When C6H8Cl2N2Ni [P2/c] is calculated with rVV10, the GH is 4.84 GPa, the aggregate Young's modulus Y (VRH) is 13.33 GPa and the ν_VRH is 0.377.